Calculated properties

Crystal	Symmetry	Theory	Alloy formation enthalpy from the Amm2 parent compounds BAl3Sb2As2 and BIn3Sb2As2 [meV atom⁻¹]
BAl2InSb2As2	Amm2	r²SCAN	18.20